First-principles data

Compound & Space group & Method & Remark & E_mix (ref. ScCdInC₂ and ScCdGaC₂, both P4̄m2) [meV atom⁻¹] \\
\hline
ordered ScCdIn₀.₅Ga₀.₅C₂ & #121 & PBEsol0 & doubtful: it includes the strain energy of another functional's geometry & -4.881 \\